Calculated properties

crystal, symmetry, case, functional, remark, result
Fe4SnGe7, Amm2, +1% biaxial strain in the (100) plane, PBE, -, mean density of states in a window of roughly ±0.4 eV centred on E_F 0.523 states/eV per atom; spin polarization near the Fermi level -24.31 %; maximum site-projected spin moment 1.326 μ_B
trigonal Ag₂CuSn, No. 156, at p = 6 GPa, r2SCAN, doubtful, mean density of states in a window of roughly ±0.4 eV centred on E_F 0.326 states/eV per atom
orthorhombic ordered W₀.₅Mo₀.₅N, No. 51, -, PBE, "doubtful: the cells may differ in a second way, such as a distortion that only some of them made, so their differences needn't come from the stated change", mean density of states in a window of roughly ±0.4 eV centred on E_F 0.440 states/eV per atom
cubic LaRu₄P₁₂, No. 204, -1% uniaxial strain parallel to [001], r2SCAN, -, "mean density of states in a window of roughly ±0.4 eV centred on E_F 0.202 states/eV per atom; ΔE vs. the undeformed cell 1.264 meV/atom; σ (uniaxial, tension positive) -2.652 GPa"